Computed values

Crystal  Symmetry  Case  Method  Remark  Result
NaPbBi7Si6O24  P3  (0001) surface  r²SCAN  may be polar  surface energy per unit area 0.79 J/m^2
monoclinic CaPb2WO6  P2_1/c, #14  -  r2SCAN+rVV10  -  calculated band gap 2.35 eV
tetragonal BaIrSn  P4/nmm, #129  -  r2SCAN+rVV10  -  rigidity modulus 24 GPa; Young modulus 61 GPa
rhombohedral AgNiAlCl6  R3, #146  -  HSE06  -  calculated band gap 3.71 eV